Calculated properties

## AlCd2AgS4 in I-42m, #121, temperature: 300, grain: 20, mass of: Cd, mass: 200.6
Boltzmann equation in the hybrid HSE06, with Cd's mass set to 200.6 results
κC/(κP + κC) at T = 300 K (phonon BTE, HSE06, mass substitution on one element): 2.76 %
relative contribution of four-phonon processes to the scattering of heat-carrying modes at 300 K, from the HSE06 Boltzmann transport equation with the atomic mass of one element modified: 24.0 %
50% heat accumulation mean free path Λ50 at 300 K from the Boltzmann transport equation (HSE06, mass substitution on one element): 111.5 nm
a-axis phonon thermal conductivity κph at T = 300 K from HSE06 Boltzmann transport with one element's mass artificially changed: 3.03 W/mK
b-axis lattice thermal conductivity κ_lat at 300 K with mass substitution on one element (HSE06, phonon BTE): 3.03 W/mK
c-axis lattice thermal conductivity κl at T = 300 K from Boltzmann transport with the HSE06 hybrid functional and a modified mass for one element: 2.76 W/mK

## CuBiO2 in P21/m, #11
vdW-DF3-opt2 results
ΔHf: -1.01 eV per atom